Calculated properties

CHCF adsorbed on Ir(100) / rev-vdW-DF2 / shortest C–Ir bond length between adsorbate and surface: 2.10 Å / C–H bond distance in the adsorbate: 1.10 Å / adsorbate C–C bond length: 1.45 Å / C–F bond distance in the adsorbate: 1.36 Å